Simulation summary

## AlSe (C2/m), sheet, 3 layers
HSE06@PBE results
calculated bandgap energy: 2.07 eV

## silica(110) surface (I$\bar{4}$), 6.3 Å thick film
HSE06@PBE results
VBM depth below vacuum: 9.55 eV
experiment: SiO2 (amorphous): ionisation energy = 9.4 eV

## VFeN2 (P-4m2), Cr substituting for V, 1 in 8
PBEsol results
remark: doubtful
cell spin magnetic moment: 3.575 μB

## ordered Al$_{0.5}$In$_{1.5}$O$_3$ (R3)
PBE results
calculated widest DOS gap near the Fermi level E$_F$: 1.635 eV
calculated occupied-unoccupied gap: 1.635 eV

## ordered Hg$_{0.75}$Zn$_{0.25}$Se$_{0.5}$Te$_{0.5}$ (P1), neutral Hg vacancy defect (next to 1 Se and 3 Te), calculated in a cell of 32 atoms
WC results
calculated occupied-unoccupied gap: 0.000 eV

## yttrium scandate (P$\bar{1}$), neutral Y-on-Sc antisite defect, calculated in a cell of 30 atoms
r2SCAN results
calculated widest DOS gap near the Fermi level E$_F$: 4.533 eV
calculated occupied-unoccupied gap: 4.533 eV
experiment: YScO3 (amorphous): band gap = 6.0 eV (film)

## WMo3Ge4Si4 (P4mm)
revTPSS results
density of states within about 0.4 eV of the Fermi energy: 0.186 states/eV per atom

## K3TaNb2O9 (Cmmm)
MACE-MPA-0 (machine-learned potential) results
atomic volume: 13.3 Å^3/atom

## AlGa$_2$As$_3$ (Cmc2$_1$)
LDA results
remark: doubtful: it includes the strain energy of another functional's geometry
enthalpy of formation: -0.35 eV/atom

## ScVC2 (R-3m), (11-20) surface, 9.2 Å film
RPBE results
density of states within about 0.2 eV of the Fermi energy: 0.273 states/eV per atom

## ordered Sb$_2$Te$_{1.5}$Se$_{1.5}$ (P1), neutral Sb vacancy defect (site 3 of 4), 30-atom supercell, elemental reference states
r2SCAN results
remark: doubtful: it includes the strain energy of another functional's geometry
ΔE$_f$: 0.91 eV

## VSi2 (Fddd), (001) surface, 10.4 Å film
LDA results
E$_{vac}$ − E$_F$: 4.42 eV
experiment: VSi2 (P6222): work function = 3.2 eV (298 K)

## Bi$_4$Te$_2$Se (R$\bar{3}$m)
SevenNet-0 (machine-learned potential) results
stiffness matrix element C44: 6.30 GPa
isotropic Poisson ratio (VRH): 0.358
longitudinal acoustic velocity (polycrystalline average): 2.091 km/s
S-wave velocity of the polycrystalline material: 0.983 km/s
θ$_D$ from elastic constants: 101.0 K

## ordered In$_{0.5}$Ga$_{0.5}$S$_{0.25}$Se$_{0.75}$ (P3m1), P replacing S, on 1 of 4 sublattice sites
revPBE+D3 results
remark: doubtful: it includes the strain energy of another functional's geometry
substitution energy E$_{sub}$: 1.30 eV

## TiSi2-type titanium digermanide(001) surface, 10.9 Å thick film
rev-vdW-DF2 results
E$_{vac}$ − E$_F$: 4.34 eV

## AlTa (Cmmm)
PBE results
enthalpy of formation: -0.23 eV/atom
experiment: AlTa (phase not stated): formation enthalpy = -19.2 kcal/mol, or -0.416 eV/atom (298 K)